Mn at the Σ5 (210)[001] symmetric tilt grain boundary in fcc Ir, substituting for Ir 2.8 Å from the boundary plane, one solute atom per 0.83 nm² / r2SCAN (remark: this method missed its lab check) / energy of the segregated solute minus that of the solute on a substitutional site in bulk Ir: -0.09 eV